Simulation summary

formula; symmetry; method; result
Mg30NiMnO32; P4/mmm; r²SCAN+U; "electron density of states mass 12 m_e; effective density of conduction states at 300 K 1.1e+21 per cm³; distance to the next conduction band of its spin 0.00 eV; distance to the conduction bottom of the other spin 0.68 eV; hole mass 6.8 m_e; hole density of states mass 6.9 m_e"
Ge1 Si1; C2/m; r²SCAN; "electron density of states mass 1.1 m_e; effective density of conduction states at 300 K 2.8e+19 per cm³; distance to the next conduction band 0.13 eV; hole mass 0.25 m_e; hole density of states mass 0.33 m_e; effective density of valence states at 300 K 4.8e+18 per cm³"
Na2 O6 Te1 Th1; R-3; r²SCAN; "electron density of states mass 1.9 m_e; effective density of conduction states at 300 K 6.5e+19 per cm³; distance to the next conduction band 1.58 eV; hole mass 1.8 m_e; hole density of states mass 4.4 m_e; effective density of valence states at 300 K 2.3e+20 per cm³"
9R-BaRuO3; -; r²SCAN; "electron density of states mass 10 m_e; effective density of conduction states at 300 K 8e+20 per cm³; distance to the next conduction band of its spin 0.06 eV; hole mass 2.0 m_e; hole density of states mass 7.2 m_e; effective density of valence states at 300 K 4.9e+20 per cm³"